Simulation summary

When Ba3Ir(CN)3 [#176] is calculated with r2SCAN + SOC (remark: The undoped crystal's own electrons and holes change the coefficient by 10 μV/K or more up to 10¹⁸ per cm³ at 600 K and up to 10¹⁹ at 900 K, and the second set's often at heavier doping and lower temperature too. Those values, of which some even have their sign reversed, hang on the gap, and on giving electrons and holes the same relaxation time. r2SCAN usually makes a gap too narrow. HSE06 gives these bands a gap of 1.15 eV), the undoped thermopower S at 600 K with relaxation time inversely proportional to the DOS is -581 μV/K and the undoped thermopower S at 900 K with relaxation time inversely proportional to the DOS is -401 μV/K. When BaYAuTeSe2 [#63] is calculated with HSE06 + SOC, the undoped thermopower S at 900 K with relaxation time inversely proportional to the DOS is 320 μV/K. We ran HSE06 + SOC on ZnMoN2 [#186] and found that its undoped thermopower S at 300 K with relaxation time inversely proportional to the DOS is 434 μV/K, its undoped thermopower S at 600 K with relaxation time inversely proportional to the DOS is 276 μV/K and its undoped thermopower S at 900 K with relaxation time inversely proportional to the DOS is 206 μV/K. We ran HSE06 + SOC on Cd4Te3Se [Pmm2] and found that its undoped thermopower S at 600 K with relaxation time inversely proportional to the DOS is -973 μV/K and its undoped thermopower S at 900 K with relaxation time inversely proportional to the DOS is -650 μV/K. When Ir2Se3 [#167] is calculated with r2SCAN + SOC (remark: The undoped crystal's own electrons and holes change the coefficient by 10 μV/K or more up to 10¹⁸ per cm³ at 600 K and up to 10¹⁹ at 900 K, and the second set's often at heavier doping and lower temperature too. Those values hang on the gap, and on giving electrons and holes the same relaxation time. r2SCAN usually makes a gap too narrow. HSE06 gives these bands a gap of 1.07 eV), the undoped thermopower S at 300 K with relaxation time inversely proportional to the DOS is 853 μV/K, the undoped thermopower S at 600 K with relaxation time inversely proportional to the DOS is 399 μV/K and the undoped thermopower S at 900 K with relaxation time inversely proportional to the DOS is 239 μV/K. We ran r2SCAN + SOC on BiAsTe3 [P21/m] (remark: The undoped crystal's own electrons and holes change the coefficient by 10 μV/K or more up to 10¹⁸ per cm³ at 300 K, up to 10²⁰ at 600 K and up to 10²⁰ at 900 K, and the second set's often at heavier doping and lower temperature too. Those values, of which some even have their sign reversed, hang on the gap, and on giving electrons and holes the same relaxation time. r2SCAN usually makes a gap too narrow. HSE06 gives these bands a gap of 0.40 eV) and found that its undoped thermopower S at 300 K with relaxation time inversely proportional to the DOS is -236 μV/K, its undoped thermopower S at 600 K with relaxation time inversely proportional to the DOS is -204 μV/K and its undoped thermopower S at 900 K with relaxation time inversely proportional to the DOS is -167 μV/K. When BiOSe [#139] is calculated with r2SCAN + SOC (remark: The undoped crystal's own electrons and holes change the coefficient by 10 μV/K or more up to 10¹⁹ per cm³ at 600 K and up to 10²⁰ at 900 K, and the second set's often at heavier doping and lower temperature too. Those values, of which some even have their sign reversed, hang on the gap, and on giving electrons and holes the same relaxation time. r2SCAN usually makes a gap too narrow. HSE06 gives these bands a gap of 0.86 eV), the undoped thermopower S at 300 K with relaxation time inversely proportional to the DOS is -825 μV/K, the undoped thermopower S at 600 K with relaxation time inversely proportional to the DOS is -441 μV/K and the undoped thermopower S at 900 K with relaxation time inversely proportional to the DOS is -309 μV/K. We ran r2SCAN + SOC on HfS3 [#11] and found that its undoped thermopower S at 900 K with relaxation time inversely proportional to the DOS is -693 μV/K.